First-principles data

When a surface N atom (bonded to H and Si, and to O of the adsorbate; 0.6 Å below the adsorbate-free surface's top heavy atom) beside adsorbed atomic O on NH2/NH-terminated a-Si3N4 (4.3 NH2 nm⁻², 4.3 NH nm⁻²) (adsorbed at an areal density of 0.86/nm²) is calculated with r2SCAN ΔSCF on r2SCAN+rVV10 geometries (remark: its lab check passed, but had no case like this; one small patch, and a learned potential made the glass; the surface is metastable, as it has a lower form; a bond of the surface opens), the initial-state term of ΔEB(N 1s) relative to the substrate line is 1.65 eV.

We ran ωB97M(2)//PBE0-D3(BJ) on the gas-phase reaction N(CH3)3 → N(CH3)2 + CH3 and found that its ΔrH(298 K) is 334.6 kJ mol⁻¹.

We ran HSE06 on r2SCAN geometries on an In atom (neighbours O at 2.04, 2.05, 2.11 and 2.14 Å; nearest metal Ga at 3.37 Å; 4.79 Å from the defect) at an O vacancy (charge +1; the missing O was bonded to 3 Ga; nearest metals Ga at 1.9 Å, Ga at 2.2 Å, Ga at 2.2 Å, Ga at 3.3 Å and In at 3.3 Å) in indium gallium oxide (amorphous, 1 In per 1 Ga) (remark: a learned potential made the glass; it may ionize in a larger cell; this form is never the stable one in HSE06) and found that its s contribution to the local spin moment in the PAW sphere is 0.006 electrons, its α minus β p-electron population in the atom's PAW sphere is 0.002 electrons and its d-orbital spin population in the atom's PAW sphere is 0.001 electrons.

When gaseous SiCl2(SMe)⁺ (singlet, cation of: dichloro(methanethiolato)silicon) is calculated with ωB97X-D3(BJ), the Hirshfeld atomic charge of Si is 0.54 e, the Hirshfeld (stockholder) charge of each Cl atom is 0.09 e and the Hirshfeld charge on the methanethiolato ligand is 0.29 e.

When the gas-phase dissociative electron attachment e⁻ + LaHEt2 → LaEt2⁻ (rearranged) + H is calculated with ωB97M-V//ωB97X-D3(BJ) (remark: not checked against measurements), the 0 K thermochemical threshold energy is 2.52 eV.

When OH⁻-induced splitting of SiH2(OH)-GeH3 (SiGe model cluster) at its Si–Ge bond under aqueous conditions (3 additional explicit H₂O, etchant at 1 mol L⁻¹, associative reaction path) is calculated with ωB97M-V/SMD//B3LYP-D4 (remark: this method missed its lab check), the ΔG of the reactant complex vs. separated reactants (25 °C) is -15.6 kJ mol⁻¹, the Gibbs energy of activation Δ‡G for TS1 measured from the isolated reactants (formation of the Si-O bond, 25 °C) is 43.5 kJ mol⁻¹, the free energy of intermediate 1 (adduct) at 25 °C with respect to the separated reactants is 3.8 kJ mol⁻¹, the ΔG(separated reactants → Int2) at 25 °C, with the bond cleaved and a new substituent on the central atom is -36.3 kJ mol⁻¹, the Gibbs energy ΔG of transition state 3 (hydrogen transfer step) with respect to infinitely separated reactants at 25 °C is -17.8 kJ mol⁻¹ and the relative Gibbs energy of the post-reaction complex (25 °C, separated reactants as zero) is -94.9 kJ mol⁻¹.

We ran HSE06 ΔSCF on r2SCAN geometries on an O atom (neighbours Zn at 2.04 Å (which has 4 O), In at 2.16 Å (5 O), In at 2.25 Å (5 O), In at 2.27 Å (6 O); 2.88 Å from the defect) at an O vacancy (charge 0; the missing O was bonded to 2 In and 2 Ga; nearest metals Ga at 1.5 Å, Ga at 1.9 Å, In at 2.4 Å, In at 2.5 Å and Zn at 3.5 Å) in amorphous 4:2:3 indium-gallium-zinc oxide (remark: not checked against measurements; a learned potential made the glass; it may ionize in a larger cell) and found that its ΔBE(O 1s) relative to the O mean in the defect-free film is -0.15 eV.

We ran r2SCAN-D4//ωB97X-D3(BJ) on the gas-phase dissociative electron attachment e⁻ + SnMe3(CH2tBu) → SnMe2(CH2tBu)⁻ + CH3 (remark: not checked against measurements) and found that its 0 K thermochemical threshold energy is 1.05 eV.

We ran transition-state theory on r2SCAN+rVV10 on the reaction OH* + BuNH2 → C4H10N* + H2O (BuNH2 = butylamine) on amorphous Al2O3 with 7.2 OH per nm² (1.11 nm² cell, gas at 10 Pa) (remark: this method missed its lab check on sticking probabilities; one patch of a glass that a learned potential made; the slab has a lower form) and found that its lg(r_net / s⁻¹) per site, competing pathways excluded, T = 150 °C is -7.1, its lg(r_net / s⁻¹) per site, competing pathways excluded, T = 250 °C is -2.7, its lg(r_net / s⁻¹) per site, competing pathways excluded, T = 350 °C is -1.4 and its lg(r_net / s⁻¹) per site, competing pathways excluded, T = 450 °C is -1.2.

When F2 adsorbate on TiN(111) with a mixed O/O-H termination (2:1) that completely fills the next-layer N sites (coverage 1.08 per nm², reacted: split into 2 × F (on Ti), 1 F-F bond opened) is calculated with vdW-DF2 (remark: an idealized termination), the length of the shortest adsorbate-to-surface F-Ti bond is 1.84 angstrom.

We ran harmonic transition-state theory on optB88-vdW//rev-vdW-DF2 on decomposition of surface-bound cyclo[C(C(C)(CH3))CHCC(CH2)CHCH] to adsorbed cyclo[C(C(C)(CH3))CCC(CH2)CHCH] and adsorbed H over Ru(0001) (remark: the same calculation in rev-vdW-DF2 missed its lab check on barriers) and found that its 200 °C forward rate constant, log10(k/s⁻¹) is 5.8, its 300 °C forward rate constant, log10(k/s⁻¹) is 7.2, its 400 °C forward rate constant, log10(k/s⁻¹) is 8.2 and its 300 °C reverse rate constant per site at unit coverages, log10(k/s⁻¹) is 7.5.

We ran r2SCAN+rVV10 on HfO2 in the tetragonal P42/nmc structure with Y replacing 12.5% of the cations, charge-balanced by vacancies on 3.12% of the O sites (in-plane lattice fixed to the polar phase's (111) plane at 0% biaxial strain, most stable orientation of this phase, one Hf28Y4O62 special quasirandom structure) (remark: this method missed its lab check; the tetragonal cell is distorted, and is tetragonal only on average) and found that its εr^S (static, mean) is 30.9, its zero-frequency out-of-plane permittivity, strain-clamped, with the fourfold axis roughly 55° from the film normal is 26.4, its lowest principal static dielectric constant at constant strain is 26.2, its intermediate principal low-frequency dielectric constant at constant strain, ionic plus electronic is 28.9 and its highest principal static k value at fixed strain is 37.5.

When the gas-phase ion-pair formation e⁻ + SbHMe2 → SbHMe⁺ + CH3⁻ + e⁻ is calculated with PBE0-D3(BJ)//ωB97X-D3(BJ) (remark: not checked against measurements), the 0 K thermochemical threshold energy is 10.54 eV.

We ran r2SCAN-D4//ωB97X-D3(BJ) on F⁻ loss from gaseous SiF4(py) upon electron attachment to leave SiF3(py) (py: pyridine) (remark: not checked against measurements) and found that its 0 K thermochemical threshold energy is 2.30 eV.

When Heusler YPd2Sn (crystal structure from r2SCAN) is calculated with LAK (remark: the lattice has imaginary phonons at 295 K in one or more functionals), the ballistic-limit conductance per cross-sectional area, current crossing the (001) plane is 0.497 ×10¹⁵ S/m², the ballistic-limit conductance per cross-sectional area, current crossing the (110) plane is 0.522 ×10¹⁵ S/m² and the ballistic-limit conductance per cross-sectional area, current crossing the (111) plane is 0.536 ×10¹⁵ S/m².

When an O atom (bonded to 1 In, 1 Ga and 2 Zn; 3.78 Å from the defect) at interstitial H (charge -1; as a hydroxyl; nearest metals Ga at 2.3 Å, Zn at 2.6 Å, Ga at 2.7 Å, Ga at 3.0 Å and In at 3.6 Å) in low-density non-crystalline InGaZnO4 (mass density 5.24 g/cm³) is calculated with LAK on r2SCAN geometries (remark: such values missed their lab check; a learned potential made the glass; metals trap two of the electrons, and in HSE06 such forms are almost never as stable as charge +1), the electric quadrupole coupling constant C_Q of the O-17 nucleus is 2.74 MHz.